r2SCAN meta-GGA gives cobalt diffusion via vacancies in MoP (space group P-6m2, No. 187) (occupying the Mo lattice site, associated with a missing Mo atom) (remark: not checked against measurements; activation energies built on it missed their lab check) a migration energy in the (001) plane of 3.79 eV, an upper bound on the migration barrier for three-dimensional diffusion of 4.92 eV and a highest saddle-point energy for solute jumps, relative to the most stable solute–vacancy pair of 1.20 eV. DFT (PBEsol) predicts that Ga migration by the interstitial mechanism in cubic Y2O3 (space group Ia-3) (path: the lowest for long-range travel, charge +1) (remark: not checked against measurements) has an E$_{m}$ of 0.46 eV. RPBE gives vacancy-assisted diffusion of substitutional manganese on nickel sites in orthorhombic NiSi (space group Pnma, No. 62) (path: the lowest for long-range travel) (remark: not checked against measurements) an E$_{m}$ of 2.22 eV. RPBE gives the Si adatom on the Si/Ti-terminated (110) surface of FeB-type TiSi (surface reconstruction not considered) (remark: the same calculation in r2SCAN missed its lab check on pure metals' adatoms; another, rearranged cut of this plane is lower; this ideal face wouldn't be stable in equilibrium) an energy barrier to migration parallel to [001] of 1.23 eV and a migration energy perpendicular to [001] of 1.32 eV. HSE06 hybrid DFT predicts that manganese diffusing interstitially in rutile O$_{2}$Sn (space group P4$_{2}$/mnm, No. 136) (path: the lowest for long-range travel along one line, charge +3) (remark: not checked against measurements) has an E$_{m}$ of 0.64 eV and a ΔV$_{m}$ (> 0 if the migration barrier rises under compression) of 1.9 Å^3. r2SCAN meta-GGA predicts that Si migration by the interstitial mechanism in Ti2CN (space group I41/amd) (an ordered alloy) (remark: not checked against measurements) has a migration barrier E$_{m}$ (∥ [100]) of 1.44 eV, a barrier to long-range 3D migration of 2.62 eV and a formation energy of the highest transition state for Si migration, referenced to bulk Si of 8.53 eV. r2SCAN meta-GGA predicts that gold diffusion via vacancies in NTi (space group Fm-3m, No. 225) (occupying the N lattice site, associated with a missing N atom) (remark: not checked against measurements; activation energies built on it missed their lab check) has a barrier to long-range 3D migration of 3.51 eV and a highest saddle-point energy for solute jumps, relative to the most stable solute–vacancy pair of 2.25 eV. DFT (PBEsol) gives Al-Sc divacancy in Al2Sc (space group Fd-3m) (remark: the same calculation in r2SCAN missed its lab check on diffusion in compounds) an E$_{m}$ of 0.81 eV and an E$_{a}$ of diffusion including the defect formation energy, stoichiometric compound at 300 °C of 4.23 eV.